N2 Sb1 Sc4 Sn1 (space group P-6m2) / r2SCAN / formation energy from the elements: -1.41 eV atom⁻¹
Fe2V(PO4)3 (space group C2/c) / r²SCAN+U / formation energy from the elements: -2.29 eV atom⁻¹
Al1 Mg1 N2 Ti4 (space group P-6m2) / r2SCAN / formation energy from the elements: -1.15 eV atom⁻¹
Ca4 S5 Sn1 (space group I4) / r2SCAN / formation energy from the elements: -2.03 eV atom⁻¹
Br2 Cs1 F1 Hg1 (space group P21/m) / r²SCAN+rVV10 / formation energy from the elements: -1.53 eV atom⁻¹
SrIrIn3 (space group Imma) / r2SCAN / formation energy from the elements: -0.36 eV atom⁻¹
Cu1 S2 Y1 (space group R-3m) / r²SCAN+rVV10 / formation energy from the elements: -1.49 eV atom⁻¹
La4Mn6O19 (space group I23) / r²SCAN+U / formation energy from the elements: -2.54 eV atom⁻¹
Ca2TaWO6 (space group R3) / r²SCAN+U / formation energy from the elements: -2.98 eV atom⁻¹
Ir1 Pt1 Zn2 (space group P4/mmm) / r2SCAN / formation energy from the elements: -0.41 eV atom⁻¹
Ce1 Rb3 S6 Tb2 (space group C2/m) / r²SCAN+rVV10 / formation energy from the elements: -2.16 eV atom⁻¹
Au1 Mg1 Zn2 (space group Cmcm) / r2SCAN / formation energy from the elements: -0.28 eV atom⁻¹
Cu14 Pt1 Zn1 (space group Amm2) / r2SCAN / formation energy from the elements: -0.06 eV atom⁻¹
ScPtAg2 (space group I4/mmm) / r2SCAN / formation energy from the elements: -0.57 eV atom⁻¹
Cs1 Pb2 Rb3 Zn2 (space group Pm) / r2SCAN / formation energy from the elements: -0.21 eV atom⁻¹
wurtzite gallium antimonide / r²SCAN+rVV10 / formation energy from the elements: -0.20 eV atom⁻¹; vs expt.: GaSb (F-43m): formation enthalpy -41.86 kJ/mol (298 K)